DFT results

When InAlP2 (space group P-4m2) with 12.5% of the Al atoms replaced by Zn (1.4×10²¹ cm⁻³) (ordered alloy supercell, periodic charge-neutral doping, pristine r2SCAN lattice constants, SOC not included) is calculated with HSE06 on r²SCAN geometries (remark: not checked against measurements), the Fermi level below the valence band edge (undoped host with as many holes in rigid bands) is 0.306 eV and the density of states at the Fermi level (undoped host with as many holes in rigid bands) is 9e+21 per eV per cm³.